{"formula": "CuInSeS", "sg": "Cc, monoclinic", "case": "(0 1 0) slab, 4.0 Å slab", "xc": "DFT-PBE", "CBM depth below vacuum [eV]": 3.68}
{"formula": "Sn₂Ge₄Se₃Te₃", "sg": "Cm, monoclinic", "case": "(0 1 0) slab, 12.5 Å slab", "xc": "DFT-r2SCAN", "CBM depth below vacuum [eV]": 4.02}
{"formula": "diantimony triselenide", "sg": "Pnma, orthorhombic", "case": "freestanding sheet, layer count 2", "xc": "PBE+D4", "CBM depth below vacuum [eV]": 4.22, "measured": "Sb2Se3 (Pnma): electron affinity 4.15 eV"}
{"formula": "RbCd4As3", "sg": "R-3m", "case": "(11-20) surface, 4.5 Å film", "xc": "DFT-r2SCAN", "CBM depth below vacuum [eV]": 2.83}
{"formula": "B3 beryllium monosulfide", "case": "(1 1 0) slab, 5.2 Å slab", "xc": "HSE06@PBE", "CBM depth below vacuum [eV]": 3.88}
{"formula": "PbSb2Te4", "case": "sheet", "xc": "DFT-HSE06", "CBM depth below vacuum [eV]": 4.17}
{"formula": "AgP₂BiSe₆", "sg": "R3̄, rhombohedral", "case": "freestanding sheet, layer count 1", "xc": "r2SCAN+rVV10", "remark": "doubtful", "CBM depth below vacuum [eV]": 4.01}
{"formula": "H₄SnN₂F₂", "sg": "C2/m, monoclinic", "case": "freestanding sheet, layer count 1", "xc": "DFT-r2SCAN", "CBM depth below vacuum [eV]": 1.96}
{"formula": "β-gallium monoselenide", "sg": "P6₃/mmc, hexagonal", "case": "freestanding sheet, layer count 2", "xc": "PBE+D3(BJ)", "CBM depth below vacuum [eV]": 3.95, "measured": "GaSe (phase not stated): electron affinity 3.35 eV"}
{"formula": "zirconium titanate", "sg": "I4̄m2, tetragonal", "case": "(1 0 0) slab, 5.9 Å slab", "xc": "DFT-PBE", "CBM depth below vacuum [eV]": 4.03}
{"formula": "WSSe", "case": "neutral W monovacancy in a sheet, periodic cell with 36 atoms", "xc": "DFT-PBEsol", "remark": "doubtful", "CBM depth below vacuum [eV]": 4.77}
{"formula": "In₂SeS", "sg": "P6₃mc, hexagonal", "case": "freestanding sheet, layer count 1", "xc": "HSE06@PBE", "remark": "doubtful", "CBM depth below vacuum [eV]": 4.10}